DFT (PBEsol) run on SiGe in Amm2, sheared by +1.5% between the [100] and [001] axes finished: strain energy = 1.014 meV per atom, shear stress component = 1.018 GPa
DFT (PBEsol) run on Nb (columbium) in Fddd, +1.5% biaxial strain parallel to (010) (remark: doubtful) finished: strain energy = 4.343 meV per atom
mBEEF run on Rb2PdHg2Cl8 in C2/m, +1.5% shear strain between [010] and [001] finished: strain energy = 0.083 meV per atom, shear stress component = 0.053 GPa
DFT (PBEsol) run on InGa2BSb3P in Cm, +1% biaxial strain parallel to (010) finished: strain energy = 1.791 meV per atom, average in-plane stress (tensile positive) = 1.084 GPa